DFT results

Q: What does HSE06 on r2SCAN geometries give for an O atom (bonded to 3 Ga; 3.39 Å from the defect) at interstitial H (charge -1; as H on metal; nearest metals Zn at 1.7 Å, In at 1.9 Å, Ga at 2.9 Å, In at 3.1 Å and Ga at 3.5 Å) in a-InGaZnO₄ (cooling rate 270 K/ps) (remark: such values missed their lab check; a learned potential made the glass; usually not the lowest form at this charge; includes a lasting rearrangement of the glass)?
A: The C_Q(¹⁷O) is 5.68 MHz.